{"formula": "rhombohedral ScTlTe2", "sg": "R-3m, rhombohedral", "xc": "r2SCAN+rVV10", "mean vibrational wavenumber of the Tl sublattice [cm⁻¹]": 43, "mean vibrational wavenumber of the Sc sublattice [cm⁻¹]": 171, "mean vibrational wavenumber of the Te sublattice [cm⁻¹]": 94}
{"formula": "skutterudite iridium triphosphide", "sg": "Im-3, cubic", "case": "mobile electrons", "xc": "HSE06 + spin-orbit coupling", "thermoelectric power (TEP) at 900 K with doping of 1e+18 per cubic centimetre [uV/K]": -26, "thermoelectric power (TEP) at 900 K with doping of 1e+19 per cubic centimetre [uV/K]": -538, "thermoelectric power (TEP) at 900 K with doping of 1e+20 per cubic centimetre [uV/K]": -367, "thermoelectric power (TEP) at 900 K with doping of 1e+21 per cubic centimetre [uV/K]": -176}